magnesium oxide (MgO) (Fm-3m), Sn_{Mg}, charge +1, spin 1/2, about Oh symmetry, nucleus: Mg with 6 O at 2.06 to 2.11 Å, 4.25 Å from the atom with the most spin, mean of 6 alike | hybrid DFT (HSE06) (remark: this charge is never the stable one; the isotropic part lacks core polarization) | A_iso(²⁵Mg): -5.44 MHz | b(²⁵Mg) = (A∥ − a)/2: -0.35 MHz